DFT results

F-containing amorphous HfO2 (restructured, HF uptake of 5.0 molecules nm⁻²), surface unit cell of 1.20 nm²; HSE06//r²SCAN+rVV10 (remark: a rebuilt layer, which a real surface needn't reach; one patch of a glass that a learned potential made); shift of the vacuum level from the unmodified surface, relative to the potential deep in the slab -0.28 eV